DFT results

amorphous indium gallium zinc oxide with an atomic ratio of In:Ga:Zn = 4:2:3, O atom (bonded to 3 In and 1 Ga; 3.91 Å from the defect) at interstitial H (charge -1; as H on metal; nearest metals Zn at 1.7 Å, Zn at 1.8 Å, In at 2.4 Å, In at 3.2 Å and Ga at 3.2 Å)
functional: r²SCAN
remark: not checked against measurements; a learned potential made the glass; usually not the lowest form at this charge; includes a lasting rearrangement of the glass; without the cell's charged background, about 0.2 eV higher per unit of positive charge; with the core hole its sign may differ
O 1s binding energy shift in the initial-state approximation, relative to the O mean in the pristine film: 0.38 eV
O 1s BE shift (initial state only, same atom, defective minus pristine): 0.07 eV

amorphous indium gallium zinc oxide with an atomic ratio of In:Ga:Zn = 2:1:1, Ga atom (bonded to 4 O at 1.84 to 1.89 Å), no defects, quench #6
functional: r2SCAN with semicore states
remark: such values missed their lab check; a learned potential made the glass
⁷¹Ga quadrupolar coupling constant C_Q: -13.3 MHz